Calculated properties

## chalcopyrite silver aluminium telluride
AFQMC on cohesion (with the RPA's size correction) results
cohesive energy by AFQMC: 3.26 eV per atom
share of the cohesive energy that comes from correlation: 45 %